With r²SCAN+rVV10, we obtain for Li3HgSe (lithium mercury selenide) in P4/nmm a width of the photon-energy range with indefinite permittivity of 0.52 eV, a chroma C* of 12, a CIELAB lightness of 74, an a* (+ red, − green) of -4, a colour coordinate b* of 12 and a minimum plasma energy over polarizations of 0.72 eV.
With r²SCAN+rVV10, we obtain for LaIn3Te4 (lanthanum indium telluride) in Pm-3m an atomic volume of 32.6 Å^3/atom.
Calculations on RhIrBeSi (rhodium iridium beryllium silicide) in F-43m with PBEsol yield a density of 11.89 g/cc and an electronic DOS g(EF) of 0.35 per eV per atom.
Calculations on KTlF2 (potassium thallium fluoride) in P4/mmm with HSE06 yield a calculated minimum vertical gap between the valence and conduction bands of 3.81 eV.
With r2SCAN, we obtain for GeLi2Te2 in Pmn2_1 an optical permittivity ε_opt of 15.57.
Calculations on LuCuS2 (lutetium copper sulfide) in R3m with r2SCAN yield a maximum thickness-extensional electromechanical coupling k_t² of 2.1 %, a piezoelectric charge coefficient d33 along the direction of its maximum of 12.8 pC/N, a maximum longitudinal piezoelectric stress coefficient of 0.62 C/m², a maximum effective transverse piezoelectric coefficient e31,f of 0.85 C/m², a piezoelectric voltage coefficient g33 along the direction of its maximum of 83.1 mV m/N and a highest thin-film figure of merit for energy harvesting (e31,f²/ε) of 4.4 GPa.
Calculations on LiHf2N3 (lithium hafnium nitride) in Cmcm with HSE06 yield a formation energy from the elements of -1.53 eV per atom.
With r2SCAN, we obtain for Co2CuGe (cobalt copper germanide) in I4/mmm a net magnetic moment μ of 0.00 μ_B/atom.
With r2SCAN, we obtain for K2AcNb3O9 (potassium actinium niobium oxide) in P4/mmm a density of 6.09 g/cc, an energy relative to competing phases of -9 meV per atom, a cohesive energy Ec of 6.29 eV per atom and an electronic DOS g(EF) of 0.23 per eV per atom.
Calculations on BaC4O4 in I4/mcm with r²SCAN, of the electrons alone, at long wavelengths yield a Δn of 0.198 and a refr. index of 1.780.
With r²SCAN+rVV10, we obtain for LaPdSb in P63mc a formation energy from the elements of -1.26 eV per atom.
Calculations on Rb6W2MoO12 (rubidium tungsten molybdenum oxide) in Fddd with r2SCAN yield a net magnetic moment μ of 0.00 μ_B/atom.